Computed values

copper dialuminide (I4/mcm), sulfur trapped by the aluminum vacancy
functional: RPBE on rescaled r2SCAN geometries
remark: not checked against measurements
log10 of the vacancy concentration per host atom required to trap 50% of the S at 100 °C: -17.4
log10 of the vacancy concentration per host atom required to trap 50% of the S at 400 °C: -10.1
log10 of the vacancy concentration per host atom required to trap 50% of the S at 800 °C: -6.8